Simulation summary

Compound; Space group; System; Functional; Remark; Result
MnRh4NiGa2; P4/mmm; Co substituting for Ni, 1 in 4; r2SCAN+rVV10; -; substitution energy 0.08 eV
Hf₂N₃V(101̄0) surface; P3̄m1, trigonal; film thickness 5.4 Å; PBEsol+DMFT; -; computed band gap 0.00 eV
manganese monoboride; Cmcm, orthorhombic; carbon-on-boron substitution, dopant: C, 12.5%; hybrid DFT (HSE06); -; "density of states within about 0.4 eV of the Fermi level 0.261 states/eV per atom; spin polarisation near the Fermi level -23.75 %; net spin moment of the cell 24.27 μB; largest spin moment on one atom 3.318 μB"
GaInP₂(010) surface; Cm, monoclinic; film thickness 8.0 Å; r2SCAN+SOC; -; ionization energy 5.52 eV
Al₅Pd₆(001) surface; Immm, orthorhombic; film thickness 19.3 Å; DFT-PBEsol; -; surface energy 1.45 J/m2
As₄Rh₆Sc; P6̄m2, hexagonal; -; TPSS; -; density of states within about 0.4 eV of the Fermi level 0.541 states/eV per atom
AsCuSr(112̄0) surface; P6₃/mmc, hexagonal; film thickness 8.4 Å; DFT (r2SCAN); -; electron affinity 2.68 eV
FeGa₃Sc₃Sn₂(101̄0) surface; P6̄2m, hexagonal; film thickness 18.0 Å; r2SCAN+rVV10; -; surface energy 1.23 J/m2
Bi₂La₃Te(100) surface; Immm, orthorhombic; film thickness 9.2 Å; DFT (LDA); -; work function 3.54 eV
SnGe11; P31m; neutral Sn-on-Ge antisite (site 1 of 5), 36-atom cell; PBE0-1/3; -; "computed widest gap near the Fermi level 1.547 eV; computed gap between filled and empty levels 1.547 eV"
Mo₃Ta; P4/nmm, tetragonal; tungsten-on-tantalum substitution, 1 out of 8; PET-OMat-S (machine-learned potential); -; substitution energy 0.42 eV
Ga₈InZn₆; R3̄, rhombohedral; -; DFT-PBEsol; -; "lattice constant a 8.008 Å; lattice constant c 14.11 Å"
TaOCl2Br; C2/m; S substituting for Cl (2-fold site), 1 in 12; RS-DDH; -; "computed widest gap near the Fermi level 3.097 eV; computed gap between filled and empty levels 3.097 eV; net spin moment of the cell 1 μB; largest spin moment on one atom 0.552 μB"
P₄W; C2/c, monoclinic; arsenic-on-phosphorus substitution (next to 2 P and 2 W), 1 out of 24; DFT (r2SCAN); -; density of states within about 0.4 eV of the Fermi level 0.124 states/eV per atom
AuPSr; P6̄m2, hexagonal; -; PET-OMat-S (machine-learned potential); -; "shear modulus (Hill average) 30.12 GPa; Young's modulus (Hill average) 78.43 GPa; elastic constant C11 130.9 GPa; elastic constant C12 59.83 GPa; elastic constant C13 37.53 GPa; elastic constant C33 84.35 GPa"
Au₂In₆Sn; P3̄m1, trigonal; neutral gold vacancy, 36-atom supercell, elemental reference states; r2SCAN+D3(BJ); doubtful: it includes the strain energy of another functional's geometry; defect formation energy 1.38 eV
AsCoNi; F4̄3m, cubic; palladium-on-cobalt substitution, 1 out of 8; DFT-PBEsol; -; substitution energy 0.15 eV
Cd₅HgS₃Se₃; Cm, monoclinic; neutral interstitial sulfur, 36-atom supercell, elemental reference states; DFT (r2SCAN); -; defect formation energy 1.15 eV
Ag₂RhZn₅; I4/mmm, tetragonal; -; DFT-PBEsol; -; "density of states within about 0.2 eV of the Fermi level 0.293 states/eV per atom; shear modulus (Hill average) 47.34 GPa; Young's modulus (Hill average) 126.8 GPa; elastic constant C11 172.5 GPa; elastic constant C12 103.2 GPa; elastic constant C13 118.2 GPa"
In₃Ni₂; P3̄m1, trigonal; tungsten-on-nickel substitution, 1 out of 12; DFT (r2SCAN); -; "lattice constant a 4.422 Å; lattice constant c 5.316 Å; mean distance from the doped site to its 11 nearest neighbours 2.794 Å; change in volume per atom 2.311 %"
Pd5Cu3; Cmmm; neutral Pd vacancy (site 3 of 3), 32-atom cell; HISS; -; density of states within about 0.4 eV of the Fermi level 0.427 states/eV per atom
S₃ScU; Cmcm, orthorhombic; -; DFT (r2SCAN); -; "density of states within about 0.4 eV of the Fermi level 0.515 states/eV per atom; spin polarisation near the Fermi level 77.13 %; largest spin moment on one atom 2.297 μB"
PtCuAl6; P4/mmm; neutral Cu-on-Al antisite (site 1 of 3), 32-atom cell, from the pure elements; DFT (r2SCAN); -; defect formation energy 0.14 eV
Mo₂NbTi; Fm3̄m, cubic; neutral titanium vacancy, supercell of 32 atoms; DFT-PBEsol; -; density of states within about 0.4 eV of the Fermi level 1.021 states/eV per atom